crystal	symmetry	system	theory	remark	result
titanium manganese oxide (Ti3MnO8)	Cm	-	r2SCAN0	-	calculated electronic band gap 3.71 eV
Fr2AsP2	Fmmm	neutral phosphorus vacancy, 30 atoms/cell	DFT-PBEsol	doubtful	calculated width of the largest electronic gap close to E_F 0.279 eV